DFT results

first transition state for Si-O bond cleavage by H<sub>3</sub>PO<sub>4</sub> with H<sub>3</sub>O⁺ in the SiO<sub>2</sub> cluster model Si(OH)F<sub>2</sub>-OSiH<sub>3</sub> in water, 3 further explicit waters, etchant at 1 mol/L, its parts already together, associative path; at this point: Si-O forms by ωB97M-V/SMD//B3LYP-D4 -> Si-O Wiberg bond order (bond to the leaving group) 0.75, intrinsic atomic orbital charge on the central Si 2.01 e, intrinsic atomic orbital charge on the leaving O -1.01 e, Si-O Wiberg bond order (forming bond) 0.23
gaseous HfMeCl⁻, anion of: chloro(methyl)hafnium by ωB97M-V//ωB97X-D3(BJ) -> ground-state spin multiplicity 2
amorphous Ga-Zn-O with Ga:Zn = 5:1, O atom (neighbours Ga at 1.89 Å (which has 4 O), Ga at 1.90 Å (4 O), Ga at 2.10 Å (4 O); 3.03 Å from the defect) at an O vacancy (charge +1; the missing O was bonded to 3 Ga; nearest metals Ga at 1.5 Å, Ga at 1.9 Å, Ga at 2.2 Å, Ga at 3.2 Å and Ga at 3.6 Å) by r²SCAN (remark: not checked against measurements; a learned potential made the glass; this form is never the stable one in HSE06) -> isotropic ¹⁷O hyperfine coupling -81.0 MHz, principal ¹⁷O hyperfine value (smallest in size) -69.0 MHz, principal ¹⁷O hyperfine value (middle in size) -69.0 MHz, principal ¹⁷O hyperfine value (largest in size) -104 MHz
wurtzite Ga0.75Sc0.25N with Y on 16.7% of the cation sites, stress-free, one quasi-random Ga28Sc12Y8N48 cell by r2SCAN+rVV10 -> mean Born effective charge of Ga (perpendicular to c) 2.74 e, mean Born effective charge of Ga (along c) 2.79 e, mean Born effective charge of Y (perpendicular to c) 3.23 e, mean Born effective charge of Y (along c) 3.48 e, mean Born effective charge of Sc (perpendicular to c) 3.04 e, mean Born effective charge of Sc (along c) 3.37 e
gas-phase reaction BMe2(NiPr2) → BHMe2 + iPrN=CMe2 by transition-state theory on r2SCAN-D4//PBE0-D3(BJ) (remark: not checked against measurements) -> log10 of the high-pressure rate constant in s⁻¹ (200 °C) -8.1, log10 of the high-pressure rate constant in s⁻¹ (300 °C) -4.3, log10 of the high-pressure rate constant in s⁻¹ (400 °C) -1.6
amorphous In-Ga-Zn-O (In:Ga:Zn = 1:1:2), Zn atom (bonded to 4 O and 1 H; to 4 O without the defect; 2.20 Å from the defect) at interstitial H (charge -1; as H on metal; nearest metals In at 1.8 Å, In at 1.9 Å, Zn at 2.2 Å, Zn at 2.9 Å and Zn at 3.2 Å) by r²SCAN (remark: such values missed their lab check; a learned potential made the glass; usually not the lowest form at this charge; includes a lasting rearrangement of the glass) -> quadrupole coupling C_Q of ⁶⁷Zn -17.6 MHz, field-gradient asymmetry η 0.73
pair of neutral H and Sn atoms in vacuum, lowest electronic state found, relative to the separate atoms by scalar-relativistic MP2 (remark: not checked against measurements) -> interaction energy (0.25 Å apart) 660.8 eV, interaction energy (0.3 Å apart) 447.8 eV, interaction energy (0.35 Å apart) 310.1 eV, interaction energy (0.4 Å apart) 219.0 eV, interaction energy (0.45 Å apart) 157.9 eV, interaction energy (0.5 Å apart) 116.4 eV
tetragonal (P42/nmc) HfO2 with Sc on 3.12% of the cation sites and F on 1.56% of the anion sites, stress-free, one quasi-random Hf31ScO63F cell by GGA-PBEsol (remark: not checked against measurements) -> shortest edge of the pseudocubic cell 5.047 Å, middle edge of the pseudocubic cell 5.047 Å, longest edge of the pseudocubic cell 5.169 Å
gas-phase reaction Te(OMe)2 + H2O → Te(OH)(OMe) + MeOH by PBE0-D3(BJ) -> magnitude of the transition state's imaginary frequency 304 cm-1, O-H distance in the transition state (breaking bond) 1.410 Å, Te-O distance in the transition state (breaking bond) 2.178 Å, O-H distance in the transition state (forming bond) 1.064 Å, Te-O distance in the transition state (forming bond) 2.215 Å
gas-phase reaction [Mg(OMe)2]2 → 2 Mg(OMe)2 by a collision-limit estimate on r2SCAN-D4//PBE0-D3(BJ) (remark: not checked against measurements) -> log10 of an upper bound on the high-pressure rate constant in s⁻¹ (200 °C) -14.5, log10 of an upper bound on the high-pressure rate constant in s⁻¹ (300 °C) -9.2, log10 of an upper bound on the high-pressure rate constant in s⁻¹ (400 °C) -5.4
HfO<sub>2</sub> (T phase, P42/nmc symmetry), clamped to the polar phase's (101) plane at +3% biaxial strain, in its own lowest orientation by DFT-LDA (remark: not checked against measurements; the tetragonal cell is distorted, and is tetragonal only on average) -> mean optical permittivity 5.11
added Al atom in organosilicate glass (SiCOH), methyl-to-silicon ratio 2:3, charge +1, mean over cells by r²SCAN (remark: the glass is a bond-switching model) -> Bader charge of Al (at the start of migration) 2.46 e, net spin moment (at the start of migration) 0 μB, distance from Al to its nearest atom (at the start of migration) 1.56 Å, strain energy of the glass (at the start of migration) 7.16 eV
IrSn2 [Fm-3m], r2SCAN structure by LAK + Boltzmann transport with a constant mean free path (remark: the same calculation in r2SCAN missed its lab check) -> ordinary weak-field Hall coefficient at 295 K (negative if electron-like) 3.70 ×10⁻¹⁰ m³/C
bond scission of adsorbed CHCO that gives CCO* and H* on copper (111) by optB88-vdW//rev-vdW-DF2 (remark: the same calculation in rev-vdW-DF2 missed its lab check) -> activation barrier from the adsorbed reactant 0.99 eV
Gd dopant on the Zr site at the 180° (100) domain wall in orthorhombic Pca2_1 ZrO<sub>2</sub>, with the tetragonal pattern reversed and the polar layers in register, charge -1, defect at (0, 0, 0) of the non-polar parent's cell, one defect per 51 Å² of wall, wall moving with oxygen crossing the cation plane by r2SCAN+rVV10 (remark: not checked against measurements) -> barrier for the same area of wall without the defect 0.077 eV
wurtzite GaN [P6<sub>3</sub>mc], Va<sub>N</sub>, net spin 0 μB at charge +3 and 1 μB at charge +2 by DD-r2SCAN + one-dimensional multiphonon theory with HSE06 coupling (remark: one charge is never the lowest (negative U); from an extrapolated curve; other routes probably dominate; such values missed their lab check badly, and real capture can be far faster) -> direct multiphonon capture cross-section at 300 K (electron capture at charge +3) 9.1e-24 cm²